Simulation summary

| Compound | System | Functional | Remark | EB(C 1s) (adsorbate-free surface E_vac = 0, calibrated to one experimental line) [eV] |
|---|---|---|---|---|
| CH3-terminated α-cristobalite SiO2(101) (4.9 Si-CH3/nm²) | surface C atom (bonded to 3 H, and to C of the adsorbate; 1.0 Å above the adsorbate-free surface's top heavy atom) beside reacted hexafluorobutadiene (turned into C5H3F6 (with CH3 from the slab, on Si)), surface coverage 0.61 nm⁻² | HSE06 ΔSCF on r2SCAN+rVV10 geometries | its lab check passed, but had no case like this; other products may be lower | 290.38 |